{"compound": "TaCo₂As₂", "space_group": "P3̄m1", "method": "HSE", "bulk modulus B [GPa]": 201}
{"compound": "InGa₃As₃N", "space_group": "Pm", "method": "r²SCAN", "shortest bond length from N to its first coordination sphere [Å]": 1.968, "longest N–X distance (X = first-shell neighbor) [Å]": 1.968}
{"compound": "Pd3Si2", "space_group": "R-3m", "system": "-2.4% biaxial strain in the (0001) plane", "method": "r²SCAN", "wavenumber of the lowest-lying optical phonon at the Brillouin zone centre (negative if imaginary) [cm⁻¹]": 59.25}
{"compound": "ordered Mg₀.₂Hg₀.₈S₀.₈Se₀.₂", "space_group": "R3m", "method": "mBJ", "CBM effective mass [mₑ]": 0.13}